At the RPBE ΔSCF on r2SCAN+rVV10 geometries level, a surface Co atom (bonded to 9 Co, and to S of the adsorbate; 0.1 Å above the adsorbate-free surface's top heavy atom; one of 3 alike) beside reacted EtSH (split into C2H5S (on Co) and H (on Co)) on bare Co(0001) (coverage 1.19 per nm²) (remark: its lab check passed, but had no case like this; its calibration, in a metal, may not carry over; other products may be lower; about the mean of a spin-split line) shows an E_B(Co 2p3/2) (E_F = 0, calibrated to one experimental line) of 778.19 eV.
At the r2SCAN ΔSCF on r2SCAN+rVV10 geometries level, a surface Co atom (bonded to 7 Si, and to Ge of the adsorbate; 0.5 Å below the adsorbate-free surface's top heavy atom) beside reacted GeH4 (split into GeH2 (on Co and Si) and 2 × H (on Si)) on adsorbate-free (111) surface of CoSi2 with Si/Co/Si as its top three atomic layers (coverage 0.91 per nm²) (remark: its lab check passed, but had no case like this; its calibration, in a metal, may not carry over; other products may be lower) shows an E_B(Co 2p3/2) (E_F = 0, calibrated to one experimental line) of 778.64 eV.